First-principles data

YCoNi3Sn (P2/m) / PET-OMat-S (machine-learned potential) / B0 135 GPa